Calculated properties

1. the aqueous half-reaction [TiF2(H2O)4]²⁺ + e⁻ ⇌ [TiF2(H2O)4]⁺: ωB97M-V/SMD//B3LYP-D4 with no outer waters and a literature proton hydration energy (remark: this method missed its lab check; the method's mean absolute error on like measurements is 0.49 V) E°_red (vs. SHE) 1.25 V
2. aqueous half-reaction [TiCl(OH)3(H2O)2] + e⁻ ⇌ [TiCl(OH)3(H2O)2]⁻: PBE0-D3(BJ)/SMD//B3LYP-D4 with no outer waters and a literature proton hydration energy (remark: the same calculation in ωB97M-V/SMD missed its lab check; the method's mean absolute error on like measurements is 0.38 V) E°_red (vs. SHE) -0.96 V
3. reduction half-reaction of [WOF4(OH)]⁻ in aqueous solution, [WOF4(OH)]⁻ + H⁺ + e⁻ → [WOF4(H2O)]⁻: PBE0-D3(BJ)/SMD//B3LYP-D4 with no outer waters (remark: the same calculation in ωB97M-V/SMD missed its lab check; the method's mean absolute error on like measurements is 0.38 V) E°_red (vs. SHE) -0.35 V
4. reduction half-reaction of [Sn(C6H4O2)(OH)4]²⁻ in aqueous solution, [Sn(C6H4O2)(OH)4]²⁻ + 2 H⁺ + 2 e⁻ → [Sn(C6H4O2)(OH)2]²⁻ + 2 H2O, ligand, in any protonation state: catecholate: ωB97M-V/SMD//B3LYP-D4 with 12 explicit outer waters plus a DLPNO-CCSD(T) correction found without them (remark: the method's mean absolute error on like measurements is 0.08 V) E°_red (vs. SHE) -0.27 V
5. one-electron reduction of [WO2F(OH)(H2O)2] in water, yielding [WOF(OH)3]⁻ plus free H2O: PBE0-D3(BJ)/SMD//B3LYP-D4 with 12 explicit outer waters (remark: the method's mean absolute error on like measurements is 0.19 V) E°_red (vs. SHE) -0.57 V
6. electrode reaction [VOF2(H2O)3](aq) + e⁻ → [VF2(OH)2(H2O)2]⁻(aq): LC-ωPBE-D3(BJ)/SMD//B3LYP-D4 with no outer waters and a literature proton hydration energy (remark: the same calculation in ωB97M-V/SMD missed its lab check; the method's mean absolute error on like measurements is 0.44 V) E°_red (vs. SHE) -0.21 V
7. aqueous half-reaction [PtCl(OH)3(H2O)2] + 2 e⁻ ⇌ [PtCl(OH)3]²⁻ + 2 H2O: ωB97M-V/SMD//B3LYP-D4 with 12 explicit outer waters (remark: the method's mean absolute error on like measurements is 0.19 V) E°_red (vs. SHE) 0.53 V
8. redox pair [VOF(OH)(H2O)3]⁺/[VOF(OH)(H2O)3]⁰ (aqueous, n = 1): r²SCAN-D4/SMD//B3LYP-D4 with no outer waters and a literature proton hydration energy (remark: the same calculation in ωB97M-V/SMD missed its lab check; the method's mean absolute error on like measurements is 0.26 V) E°_red (vs. SHE) 0.44 V
9. aqueous half-reaction [PtCl2(OH)2(H2O)2] + 2 e⁻ ⇌ [PtCl2(OH)2]²⁻ + 2 H2O: ωB97M-V/SMD//B3LYP-D4 with no outer waters and a literature proton hydration energy (remark: this method missed its lab check; the method's mean absolute error on like measurements is 0.49 V) E°_red (vs. SHE) 0.86 V
10. reduction half-reaction of [WOF4(H2O)]⁻ in aqueous solution, [WOF4(H2O)]⁻ + H⁺ + e⁻ → [WF4(OH)(H2O)]⁻: LC-ωPBE-D3(BJ)/SMD//B3LYP-D4 with no outer waters (remark: the same calculation in ωB97M-V/SMD missed its lab check; the method's mean absolute error on like measurements is 0.44 V) E°_red (vs. SHE) -0.79 V
11. [TiF3(OH)2]⁻ + H2O + H⁺ + e⁻ ⇌ [TiF3(OH)(H2O)2]⁻ couple in water: ωB97M-V/C-PCM//B3LYP-D4 with no outer waters (remark: the same calculation in ωB97M-V/SMD missed its lab check) E°_red (vs. SHE) -0.44 V